{"formula": "O6Sn2Ti", "sg": "P-31m, trigonal", "xc": "rigid-ion Morse (force field)", "volume [A^3/atom]": 11.3}
{"formula": "Ag2As3CuSr3", "sg": "R32, rhombohedral", "case": "(10-10) biaxial strain, ε = -3%", "xc": "PET-OMAD-S (machine-learned potential)", "volume [A^3/atom]": 22.6}
{"formula": "diyttrium carbide", "sg": "Cmcm, orthorhombic", "xc": "DFT-r2SCAN", "mass density [g/cm^3]": 4.456, "average nearest-neighbour interatomic distance [angstrom]": 2.439, "lattice parameter along the a axis [angstrom]": 3.572, "lattice parameter b [angstrom]": 15.49, "lattice constant c [angstrom]": 5.112, "closest interatomic contact involving yttrium [angstrom]": 2.410}
{"formula": "YGaAl3N5", "sg": "Imm2", "xc": "DFT-PBEsol", "remark": "without LO-TO splitting", "top zone-centre optical mode [cm⁻¹]": 770}
{"formula": "Ni6Rh3Sc2Y", "sg": "C2/m, monoclinic", "xc": "DFT-r2SCAN", "E_form [eV atom⁻¹]": -0.42}
{"formula": "CdCuSb2", "sg": "Amm2, orthorhombic", "case": "keeping the AuCuSb2 lattice", "xc": "DFT-PBEsol", "electronic density of states near the Fermi level (within about 0.2 eV) [states/eV per atom]": 0.318, "mean Fermi velocity ⟨vF⟩ [10⁵ m/s]": 10.38, "direction-averaged ωp [eV]": 6.869, "orientationally averaged ρλ figure of merit [10⁻¹⁶ Ω m²]": 12.45}
{"formula": "AlAu2BaCa", "sg": "I-4m2, tetragonal", "case": "keeping the BaCaMgAu2 lattice", "xc": "DFT-r2SCAN", "out-of-plane (c-axis) ρλ product [10⁻¹⁶ Ω m²]": 30.27}
{"formula": "Rh2CuZn3", "sg": "Cmmm", "xc": "DFT-HSE06", "electronic density of states near the Fermi level (within about 0.2 eV) [states/eV per atom]": 0.125}